crystal & symmetry & system & theory & remark & E_f [eV/atom] & experiment \\
\hline
monoclinic TiSn2S6 (titanium tin sulfide) & C2/m & - & PET-OMAD-S+D3(BJ) (machine-learned potential) & - & -0.83 & - \\
monoclinic Hf2ZrS3Se3 & Cm & two-dimensional (2D) nanosheet, 1L & PBE+D3(BJ) & - & -1.41 & - \\
monoclinic zirconium diselenide & P21/c & - & r²SCAN & doubtful: it includes the strain energy of another functional's geometry & -1.46 & - \\
monoclinic ordered PtSSe0.5Te0.5 & Pm & - & GGA-PBE & doubtful: it includes the strain energy of another functional's geometry & -0.33 & - \\
Fe2Pd3Pt3 & Fmm2 & - & DFT-LDA & doubtful: it includes the strain energy of another functional's geometry & -0.07 & - \\
B3 titanium carbide & - & - & GGA-PBE & doubtful: it includes the strain energy of another functional's geometry & -0.21 & TiC (Fm-3m): formation enthalpy = -183.4 kJ/mol (298 K) \\
HfZr2Si3O12 & P2 & - & GGA-PBEsol & - & -3.02 & - \\
tetragonal In2GaAsP2 & P4mm & - & PET-OMAD-S (machine-learned potential) & - & 0.00 & - \\